ZnInGaO4 (space group #160), Ca incorporated on the Zn sublattice (Ca_Zn), ordered structure, neutral defects at 1 × 10²⁰ cm⁻³, 300 K, RTA | r²SCAN + T-matrix and Boltzmann transport (remark: this method missed its lab check; the real, disordered material conducts heat much less well) | phonon mean free path (below which 50% of the heat is carried): 160 nm